First-principles data

## zinc blende AlSb, (100) face, outermost layer a half layer of Al, subsurface Sb, from the bulk band edges
r2SCAN+rVV10 results
valence band maximum below the vacuum level: 5.11 eV
experiment: AlSb (F-43m): ionisation energy 5.2 eV

## O4TiV2 (Fd-3m, no. 227), (311) face, outermost layer a half layer of V, subsurface 4 O, from the bulk band edges
HSE06 hybrid DFT results
valence band maximum below the vacuum level: 4.20 eV

## FeVMoO7 (P-1), (010) surface, ending in O over FeO4, from the bulk band edges
HSE06 hybrid DFT results
valence band maximum below the vacuum level: 8.61 eV

## AsF7Pb (P-1, no. 2), (-131) face, outermost layer a half layer of F, subsurface a half layer of As2F10, 2 F, Pb, Pb, a half layer of F and As2F10, from the bulk band edges
HSE06 hybrid DFT results
valence band maximum below the vacuum level: 10.04 eV

## GdKNaNbO5 (P4/nmm, no. 129), (100) face, outermost layer 2 O, subsurface KNaGdNbO, from the bulk band edges
r2SCAN meta-GGA results
valence band maximum below the vacuum level: 3.86 eV

## BCuS2 (I-42d, no. 122), (110) face, outermost layer S, subsurface CuB, from the bulk band edges
HSE06 hybrid DFT results
valence band maximum below the vacuum level: 5.91 eV

## C4H6Mn2O6 (P21/c), (010) surface, ending in O (out of H2O) over 2 H (out of H2O), O, C, Mn, C, HO, HO, C, Mn, C, O, H2O, H2O and O, from the bulk band edges
HSE06 hybrid DFT results
valence band maximum below the vacuum level: 5.54 eV

## BiHf2InPd2 (I-42d, no. 122), (101) face, outermost layer HfBi, subsurface Pd and HfIn, from the bulk band edges
HSE06 hybrid DFT results
valence band maximum below the vacuum level: 4.12 eV

## enargite-type Cu3PSe4, (010) face, outermost layer Cu2Se2, subsurface PSe, from the bulk band edges
HSE06 hybrid DFT results
valence band maximum below the vacuum level: 5.28 eV

## B-O5V2, (111) face, outermost layer O, subsurface O and O, from the bulk band edges
r2SCAN meta-GGA results
valence band maximum below the vacuum level: 7.93 eV

## As2Fe (Pnnm, no. 58), (010) face, outermost layer As, subsurface Fe, from the bulk band edges
r2SCAN meta-GGA results
valence band maximum below the vacuum level: 5.54 eV

## LaO6SbTi (P312, no. 149), (11-20) face, outermost layer 2 O, subsurface O, from the bulk band edges
r2SCAN meta-GGA results
valence band maximum below the vacuum level: 7.53 eV